Q: What does MACE-MPA-0 (machine-learned potential) give for Co4Ni3Ag (space group P-4m2) (remark: without LO-TO splitting)?
A: The ω_max(Γ) is 245 cm-1.

Task: estimate the r2SCAN result for SrGeOSe2 (space group P2_12_12_1, #19).
Answer: calculated bandgap energy 2.91 eV
Measurements on it find a band gap of 3.16 eV (orthorhombic).

Task: estimate the MS2 result for Pb4SnSe3Te2 (space group I4mm, #107).
Answer: orientationally averaged effective hole mass (harmonic average) 0.212 m₀

Q: What does PET-OMat-S (machine-learned potential) give for La4PtPS2 (space group P2/m, #10)?
A: The heat of formation is -1.74 eV/atom.

Task: estimate the vdW-DF2 result for cubic Mg2Ge (biaxially strained by +1% in the (111) plane).
Answer: strain energy per atom 1.388 meV/atom and average in-plane normal stress (+ tensile, − compressive) 0.989 GPa

Task: estimate the B1WC result for fcc Ar (space group Fm-3m, #225) (pressure: 2 GPa).
Answer: calculated smallest direct gap 10.49 eV
In the lab, Ar (solid, Fm-3m) at ambient pressure shows a band gap of 14.17 eV (exciton absorption spectrum).

Q: What does optB88-vdW give for IrNiGe2Si2 (space group R-3m, #166) (remark: doubtful: it includes the strain energy of another functional's geometry)?
A: The heat of formation is -0.12 eV/atom.

Q: What does HSE06 give for Pd4Zn3Al (space group I4/mmm, #139)?
A: The volume per atom is 14.2 Å3/atom.

Q: What does PET-MAD-S 1.6 (machine-learned potential) give for Ta2Ti2BiSb (space group I4mm, #107)?
A: The elastic constant C44 is 11.75 GPa, the Voigt-Reuss-Hill Poisson ratio ν_VRH is 0.387, the speed of sound (longitudinal, polycrystalline) is 3.420 km s⁻¹, the polycrystalline shear wave velocity is 1.466 km s⁻¹ and the Debye temperature from elastic constants is 179.4 K.

Q: What does PBEsol give for Co2CuPtTi2Si6 (space group Pm, #6) (remark: doubtful: the cells may differ in a second way, such as a distortion that only some of them made, so their differences needn't come from the stated change)?
A: The electronic density of states near the Fermi level (within about 0.4 eV) is 0.669 states/eV per atom.

Task: estimate the r2SCAN result for PdIn (space group Pm-3m) (+3% biaxial strain in the (111) plane).
Answer: electronic density of states near the Fermi level (within about 0.2 eV) 0.343 states/eV per atom and average in-plane normal stress (+ tensile, − compressive) 5.974 GPa

Task: estimate the evGW0@r2SCAN result for C26H8Cl2F14N2O4 (space group P-1, #2).
Answer: calculated smallest direct gap 3.981 eV

Q: What does SevenNet-l3i5 (machine-learned potential) give for ScMnGe (space group I4/mmm)?
A: The volume per atom is 17.1 Å3/atom.

Task: estimate the rVV10 result for C28H10F8Te4 (space group P2_1/c, #14).
Answer: volume per atom 12.4 Å3/atom

Q: What does r2SCAN give for CaCo2Ge2 (space group I4/mmm, #139) (in the unit cell of CaCo2Sn2) (remark: doubtful: a control may not isolate what it is meant to, or may not be quite as described)?
A: The electronic density of states near the Fermi level (within about 0.2 eV) is 0.639 states/eV per atom.

Task: estimate the SCAN result for PdPt2SbTe (space group P2_1/m, #11) (remark: doubtful: it includes the strain energy of another functional's geometry).
Answer: heat of formation -0.34 eV/atom

Q: What does PBEsol give for V4MoSi3C8 (space group P3m1, #156)?
A: The electronic density of states near the Fermi level (within about 0.4 eV) is 0.525 states/eV per atom.

Task: estimate the HISS result for C4H4N8O2 (space group P2_1/c, #14) (uniaxially strained by -1.2% along [001]).
Answer: calculated bandgap energy 3.98 eV

Task: estimate the non-SCC DFTB (tight binding) result for SiO2 (space group P6_322, #182) (uniaxially strained by -2% along [1-100]).
Answer: strain energy per atom 1.367 meV/atom and stress along the uniaxial loading direction (positive for tension) -1.521 GPa

Task: estimate the PBEsol+DMFT result for Ir4Mn (space group C2/m, #12) (pressure: 2 GPa).
Answer: maximum PM-phase persistent d-shell moment 2.359 Bohr magnetons and maximum short-time (τ = 0) d-shell moment 2.929 Bohr magnetons

Q: What does LDA give for Ta3Ni5 (space group Cmmm, #65) (remark: doubtful: it includes the strain energy of another functional's geometry)?
A: The heat of formation is -0.21 eV/atom.

Q: What does PBEsol give for InGa3N3Sb (space group Cm, #8) (biaxially strained by -2.4% in the (001) plane) (remark: doubtful)?
A: The strain energy per atom is 5.877 meV/atom.

Task: estimate the HSE06 result for Hf6WSi (space group Pm-3, #200).
Answer: Voigt-Reuss-Hill Poisson ratio ν_VRH 0.430, speed of sound (longitudinal, polycrystalline) 3.272 km s⁻¹, polycrystalline shear wave velocity 1.150 km s⁻¹ and Debye temperature from elastic constants 142.6 K

Q: What does v2-sregTM give for LaIrAs (space group I4_1md, #109) (remark: doubtful: the average over energy may be far from the value at the Fermi level itself, and can even change the other way)?
A: The electronic density of states near the Fermi level (within about 0.2 eV) is 0.566 states/eV per atom.

Task: estimate the PET-OMat-S (machine-learned potential) result for Zr2NiAs2 (space group P63/mmc).
Answer: heat of formation -0.98 eV/atom

Task: estimate the LDA result for Rb2NaNF6 (space group Fm-3m, #225).
Answer: heat of formation -1.83 eV/atom

Task: estimate the rVV10 result for C6H8As2 (space group P2_1/c, #14) (pressure: 2 GPa).
Answer: calculated smallest direct gap 0.924 eV

Task: estimate the LDA result for Li5HF4 (space group R-3m, #166) (biaxially strained by +3% in the (0001) plane).
Answer: orientationally averaged effective hole mass (harmonic average) 1.538 m₀, strain energy per atom 7.007 meV/atom and average in-plane normal stress (+ tensile, − compressive) 4.659 GPa

Q: What does r2SCAN give for Al5Cd (space group Pmma)?
A: The electronic density of states near the Fermi level (within about 0.4 eV) is 0.355 states/eV per atom.

Q: What does r2SCAN give for Sr4TaVN2O6 (space group Amm2)?
A: The volume per atom is 14.2 Å3/atom.

Q: What does r2SCAN give for ordered YP0.25As0.25Sb0.5 (space group P2/m, #10) (in the unit cell of Sc4PAsSb2)?
A: The mean NN distance is 2.775 Å and the avg. NN distance at the Y site (6 neighbors) is 2.824 Å.

Q: What does PBEsol+DMFT give for CrAu4Mg3 (space group I4/mmm) (remark: not the ground state)?
A: The maximum PM-phase persistent d-shell moment is 4.284 Bohr magnetons and the maximum short-time (τ = 0) d-shell moment is 4.369 Bohr magnetons.